Computed values

Formula & Space group & Case & Functional & Theoretical bandgap [eV] & experiment \\
\hline
ordered Hf$_{0.75}$Ti$_{0.25}$S$_{2}$ & R-3m & free-standing 2D crystal, number of layers: 2 & HSE06+D3 & 1.49 & - \\
SnRhY$_{2}$ & P2$_{1}$/m & - & HSE06 hybrid DFT & 0.00 & - \\
rock salt yttrium monoselenide & Fm-3m & (001) face, film thickness 8.5 Å & r2SCAN meta-GGA & 0.00 & bulk YSe (Fm-3m): band gap 0 eV (a metal, no gap) \\
AgCuBeCl$_{4}$ & I-4 & - & M06-SX & 4.09 & - \\
Ga$_{2}$BN$_{3}$ & Imm2 & (100) face, film thickness 4.4 Å & HLE17 & 1.63 & - \\
Pt$_{4}$Rh$_{3}$Ru$_{2}$ & C2/m & (100) face, film thickness 10.9 Å & HISS & 0.00 & - \\
SrIrNiZn & R3m & (11-20) surface, 6.3 Å film & HSEsol & 0.00 & - \\
Ti$_{4}$CSb$_{2}$ & I4/mmm & (001) face, film thickness 21.0 Å & MS-PBEl & 0.00 & - \\
Ni2GaP & - & (010) film, about 8 Å thick (on the ordered crystal's own axes), with As for the outermost P & HISS+SOC & 0.00 & - \\
W$_{4}$Ta & I4/m & (100) face, film thickness 17.8 Å & HSE06 hybrid DFT & 0.00 & - \\
CrMgRbBr$_{6}$ & P312 & (11-20) face, film thickness 6.6 Å & HSE06 hybrid DFT & 2.35 & - \\
InSc$_{2}$N & P6$_{3}$/mmc & - & DFT (PBEsol) & 0.00 & - \\
Ti12ZnSn3 & Im-3m & - & HSE06 hybrid DFT & 0.00 & - \\
Zn$_{2}$Y$_{2}$Ca & - & (100) thin film, ~12 Å thick, indexed on the ordered crystal's axes, outermost Y replaced by Sc & DFT (PBEsol) & 0.00 & - \\
Mn$_{4}$MoV$_{5}$ & P4/mmm & (110) face, film thickness 8.1 Å & HSE06 hybrid DFT & 0.00 & - \\
K$_{2}$HOBr & P2$_{1}$/m & (100) face, film thickness 19.0 Å & WC & 3.40 & - \\